DFT results

| Compound | Space group | System | Theory | Remark | Calculated bandgap energy [eV] | measured |
|---|---|---|---|---|---|---|
| CCl3F3Si | C2/m, monoclinic | - | HSE06+D3 | - | 7.87 | - |
| RnF3 | P2_1/c, monoclinic | - | r2SCAN+D3(BJ) | - | 3.26 | - |
| ZnHgTe2 | P21/m | - | LDA | doubtful: the gap is so narrow that the bands may be crossed or inverted | 0.11 | - |
| sodium antimonate | Cmcm, orthorhombic | uniaxial strain ε = -2% along [010] | PBEsol | - | 1.10 | unstrained NaSbO3 (ilmenite, R-3): band gap 3.6 eV |
| Mg2Ni8ZnAu | P-4m2, tetragonal | - | PBEsol | - | 0.00 | - |
| HgInAsSe | R3m, rhombohedral | +1.12% shear, axes [1-100] and [11-20] | HSE06 | - | 0.20 | - |
| mercury chromite | I4_1/amd, tetragonal | -3% biaxial strain parallel to (100), zero out-of-plane strain | GW (G0W0@r2SCAN) | - | 1.79 | - |
| In2AlAs3 | I4/mmm | - | HISS+SOC | - | 0.00 | - |
| Co3Ga | Cmcm, orthorhombic | - | PBEsol | - | 0.00 | - |
| HfSnSe4 | P-3m1, trigonal | +2% biaxial strain parallel to (0001), zero out-of-plane strain | PBE0 | - | 1.81 | - |
| Sr2YVO6 | P21/c | at 8 GPa | r2SCAN | - | 2.09 | - |
| InGeP | P6_3mc, hexagonal | -1.5% (11-20) biaxial strain | r2SCAN | - | 0.00 | - |
| SnZrTi2O8 | P422 | - | r2SCAN | - | 1.81 | - |
| cesium tetrafluoromanganate(II) | I4/mmm, tetragonal | - | PBEsol+DMFT | - | 6.12 | - |
| AgCd2AlTe4 | I-42m, tetragonal | - | PBE0 | - | 2.36 | - |
| AuIn3As2S2 | P-4m2, tetragonal | - | HSE06 | - | 0.21 | - |
| Ni2In-type barium fluoride | - | - | HSE06 | - | 8.00 | BaF2 (Fm-3m): band gap 10.59 eV |
| V2Ta3Nb2C7 | R3m, rhombohedral | uniaxial strain ε = +0.8% along [0001] | PBEsol | - | 0.00 | - |
| HfSn2O6 | P-31m, trigonal | - | evGW0@PBEsol | - | 4.78 | - |
| C2H5NO2 | P1, triclinic | at a pressure of 4 GPa | PBEsol+D3(BJ) | - | 4.86 | - |
| InGaAl4Se6 | Cm | +2.25% shear strain between [010] and [001] | HSE06+D3 | - | 2.40 | - |
| Sc4Ni3In | R-3m, rhombohedral | in the Sc4Pd3In lattice | HSE06 | - | 0.00 | - |
| barium cuprate | Cmmm, orthorhombic | - | r2SCAN+rVV10 | - | 0.00 | - |
| Mn2FeCo | Imm2, orthorhombic | - | HSE03 | - | 0.00 | - |
| Zr4Ti3Mn5V4 | I4mm | - | PBEsol | - | 0.00 | - |
| Y4Sb3S | Pmm2, orthorhombic | +1.5% (100) biaxial strain | HSE12s | - | 0.00 | - |
| ScBi3Al2O9 | C2/m, monoclinic | in the ScBi3Fe2O9 lattice | HSE06 | - | 2.60 | - |
| Na4GaI5 | C2/m | - | GW (G0W0@r2SCAN) | - | 4.67 | - |
| CSe2 | Pnma | - | evGW0@r2SCAN | - | 4.16 | - |
| SnV2S5Te | P3m1, trigonal | +1.5% biaxial strain parallel to (0001), zero out-of-plane strain | LDA | - | 0.00 | - |
| SnGePb4 | P-3m1, trigonal | at a pressure of 3 GPa | MS1 | - | 0.00 | - |
| LaFeCN | P4/nmm, tetragonal | at a pressure of 15 GPa | OFR2 | - | 0.00 | - |